First-principles data

[HSE06 on r2SCAN geometries] amorphous InGaZnO4 generated with a cooling rate of 270 K/ps, O atom (bonded to 2 In, 1 Ga and 1 Zn at 1.82 to 2.25 Å), defect-free quenched configuration #8 (remark: such values missed their lab check; a learned potential made the glass): oxygen-17 quadrupolar coupling C_Q = -3.69 MHz